At the r2SCAN+D3(BJ) level, FrCsAgInCl6 in F-43m, cubic (remark: doubtful) shows a directional harmonic mean hole mass ⟨1/mh*⟩⁻¹ of 0.708 m_e.

At the PBEsol level, AgSn2 intermetallic in Fm-3m, cubic (-0.8% equibiaxial strain in (111)) (remark: doubtful) shows a density of states within about 0.2 eV of the Fermi energy of 0.515 states/eV per atom and a mean Fermi speed of 10.30 10⁵ m/s.

At the r2SCAN+rVV10 level, Pt3MoSe2Te6 in P3m1, trigonal shows a mass density of 8.987 g/cm³, a ⟨dNN⟩ of 2.677 Å, an a-axis length of 3.698 Å, a cell parameter along the c axis of 25.03 Å and an average of the 6 shortest interatomic distances from the Pt site of 2.655 Å.

According to r2SCAN+SOC, In5GaS8 (indium gallium sulfide) in I-4, tetragonal (P = 6 GPa) has an atomic volume of 20.0 Å^3/atom.